AM05 predicts that MgYScAu2 in I-4m2 has a density of electronic states g(E) within roughly 0.2 eV on either side of the Fermi level of 0.938 states/eV per atom.
GGA-PBEsol predicts that L12 MgAl3 has a density of electronic states g(E) within roughly 0.2 eV on either side of the Fermi level of 0.342 states/eV per atom, an intraband plasma frequency ω_p (isotropic average) of 9.665 eV and an orientation-averaged ρλ product of 7.031 10⁻¹⁶ Ω m².
HSE12 gives W2MoSi2C5 in P3m1 a density of electronic states g(E) within roughly 0.2 eV on either side of the Fermi level of 0.271 states/eV per atom.
mBEEF predicts that MoFe2AlN in P4/mmm has a density of electronic states g(E) within roughly 0.2 eV on either side of the Fermi level of 0.447 states/eV per atom, a spin polarization near E_F of -73.87 % and a maximum site-projected spin moment of 2.161 μ_B.
r2SCAN+D3(BJ) gives NbSn2S6 in R-3 a density of electronic states g(E) within roughly 0.2 eV on either side of the Fermi level of 0.253 states/eV per atom.
GGA-PBEsol predicts that WMoPt2 in I4/mmm (with the lattice vectors of WMoRh2) has a density of electronic states g(E) within roughly 0.2 eV on either side of the Fermi level of 0.904 states/eV per atom, an avg. Fermi velocity v_F of 3.773 10⁵ m/s, an intraband plasma frequency ω_p (isotropic average) of 5.288 eV, a free-carrier plasma energy in the ab plane of 5.134 eV, a bare c-axis plasma frequency ω_p,c of 5.583 eV and an orientation-averaged ρλ product of 8.463 10⁻¹⁶ Ω m².
GGA-PBEsol predicts that NiCuTe in P4/nmm has a density of electronic states g(E) within roughly 0.2 eV on either side of the Fermi level of 0.492 states/eV per atom, a G_Hill of 38.52 GPa, a Hill-averaged Young's modulus of 103.9 GPa, an elastic tensor component C11 of 171.0 GPa, an elastic tensor component C12 of 65.99 GPa and an elastic tensor component C13 of 92.66 GPa.
MVS gives Ti2MoNi in Fm-3m a density of electronic states g(E) within roughly 0.2 eV on either side of the Fermi level of 0.501 states/eV per atom and an avg. Fermi velocity v_F of 3.606 10⁵ m/s.
DFT-LDA gives Sr2MnO3 in Immm (uniaxial strain ε = -0.5% along [010]) a density of electronic states g(E) within roughly 0.2 eV on either side of the Fermi level of 0.198 states/eV per atom, a spin polarization near E_F of -26.51 % and a maximum site-projected spin moment of 3.057 μ_B.
r2SCAN+D3(BJ) predicts that wurtzite InBi has a density of electronic states g(E) within roughly 0.2 eV on either side of the Fermi level of 0.041 states/eV per atom and an energy relative to the P4/nmm phase of -16.35 meV atom⁻¹.
HSE predicts that Ti4RhPd in P4/mmm has a density of electronic states g(E) within roughly 0.2 eV on either side of the Fermi level of 0.419 states/eV per atom.
HSE predicts that SrCa2Si in P4/mmm (with the lattice vectors of SrCa2Ga) has a density of electronic states g(E) within roughly 0.2 eV on either side of the Fermi level of 0.763 states/eV per atom and an avg. Fermi velocity v_F of 4.229 10⁵ m/s.